Calculated properties

We ran the Bethe-Salpeter equation (on r2SCAN's bands, from HSE06's gap) on BaSrCaMoO6 [F-43m] (gap: HSE06) and found that its first bright exciton energy (based on the HSE06 gap) is 3.05 eV. When (XeF2)(IF5) [I4/m] (gap: HSE06) is calculated with the Bethe-Salpeter equation (on r2SCAN's bands, from HSE06's gap), the first bright exciton energy (based on the HSE06 gap) is 3.31 eV. We ran the Bethe-Salpeter equation (on r2SCAN's bands, from HSE06's gap) on MgNb2O6 [Pbcn] (gap: HSE06) and found that its first bright exciton energy (based on the HSE06 gap) is 4.28 eV. We ran the Bethe-Salpeter equation (on r2SCAN's bands, from HSE06's gap) on Zn3Ta2O8 [C2/c] (gap: HSE06) and found that its first bright exciton energy (based on the HSE06 gap) is 4.66 eV. When Al3O3N [R-3m] (gap: HSE06) is calculated with the Bethe-Salpeter equation (on r2SCAN's bands, from HSE06's gap), the first bright exciton energy (based on the HSE06 gap) is 5.48 eV. We ran the Bethe-Salpeter equation (on r2SCAN's bands, from HSE06's gap) on Li5SbO5 [C2/m] (gap: HSE06) and found that its first bright exciton energy (based on the HSE06 gap) is 4.86 eV. When Ba2BiNbO6 [R-3] (gap: HSE06) is calculated with the Bethe-Salpeter equation (on r2SCAN's bands, from HSE06's gap), the first bright exciton energy (based on the HSE06 gap) is 3.02 eV. We ran the Bethe-Salpeter equation (on r2SCAN's bands, from HSE06's gap) on K4SiSe4 [P42/nmc] (gap: HSE06) and found that its first bright exciton energy (based on the HSE06 gap) is 2.99 eV. We ran the Bethe-Salpeter equation (on r2SCAN's bands, from HSE06's gap) on Ba3La2Ti2Nb2O15 [P-3m1] (gap: HSE06) and found that its first bright exciton energy (based on the HSE06 gap) is 3.43 eV. When Mg2Ge3O8 [C2/m] (gap: HSE06) is calculated with the Bethe-Salpeter equation (on r2SCAN's bands, from HSE06's gap), the first bright exciton energy (based on the HSE06 gap) is 5.15 eV. When Hf3GeO8 [I-42m] (gap: HSE06) is calculated with the Bethe-Salpeter equation (on r2SCAN's bands, from HSE06's gap), the first bright exciton energy (based on the HSE06 gap) is 5.98 eV.